Simulation summary

Q: What does WC give for K3BSb2 in C2/c, no. 15?
A: The m_e* is 0.71 m_e.

Task: estimate the GGA-PBEsol result for HgCu2SiS2Se2 in Fmm2, no. 42.
Answer: m_e* 0.10 m_e

Q: What does r2SCAN+rVV10 give for C4H8N10O8 in P-1 (remark: doubtful)?
A: The m_e* is 4.36 m_e.

Q: What does r2SCAN+D3(BJ) give for C16H11BrO in P21/c, no. 14 (at 1.5 GPa) (remark: doubtful)?
A: The m_e* is 5.41 m_e.

Q: What does SOGGA11 give for C6H4N2Se in P21/c, no. 14 (at 6 GPa) (remark: doubtful: the result may have an error that comes from the set-up or the analysis)?
A: The m_e* is 3.68 m_e.

Task: estimate the DFT-LDA result for GaAlLi2Se4 in I-4, no. 82.
Answer: m_e* 0.24 m_e

Task: estimate the r2SCAN meta-GGA result for potassium hexafluoroiodate in R-3m, no. 166 (remark: doubtful).
Answer: m_e* 2.69 m_e

Q: What does rev-vdW-DF2 give for Cl in Cmce (at 6 GPa)?
A: The m_e* is 5.41 m_e.